Computed values

[LDA] monoclinic As4Nb3Ta (P2_1/m), 3 GPa: density of states within about 0.4 eV of the Fermi level = 0.466 states/eV per atom
[r2SCAN] Y6AsP4Bi (C2/m), -0.8% uniaxial strain along [001]: volume = 24.5 Å³/atom
[mTASK] orthorhombic BiLi9Sb2 (Immm), +1.5% (001) biaxial strain: electron effective mass = 0.39 m_e
[HISS] orthorhombic Al3Mn2Pt (Pmmm), AFM ↑↑↓↓ (remark: doubtful: it relaxed to a cell whose proportions differ from the given one's by over 8%): magnetic moment = 0.00 μB/atom
[HSE06] orthorhombic Br4Na2Zn (Cmmm), +1% (001) biaxial strain: electron effective mass = 0.38 m_e
[r2SCAN] trigonal BaCu2Pb2Y (P-3m1): volume = 26.4 Å³/atom
[MACE-MPA-0 (machine-learned potential)] BeZnSe2 (Cc): volume = 20.5 Å³/atom
[HSE06+D3] monoclinic C3H9ClSi (P2_1/m), +3% biaxial strain in (100), no Poisson relaxation: mean distance to the nearest neighbour = 1.219 Å, shortest distance from Cl to its first shell of neighbours = 2.100 Å, longest distance from Cl to its first shell of neighbours = 2.100 Å
[HSE06] monoclinic Pd7Sn3 (C2/m), +3% (001) biaxial strain: volume = 16.9 Å³/atom
[PBEsol] L12 Fe3Ge, +1% (001) biaxial strain: magnetic moment = 1.56 μB/atom [measured: unstrained Fe3Ge (cubic, Pm-3m): saturation moment per atom = 1.65 μB]
[optPBE-vdW] monoclinic Mn2NiPd3 (C2/m): volume = 14.5 Å³/atom
[r2SCAN] monoclinic S5Tl2 (C2/m): computed smallest direct gap = 1.044 eV